First-principles data

1. Ba2PdCu2 [C2/m]: r2SCAN average volume per atom 27.8 Å3/atom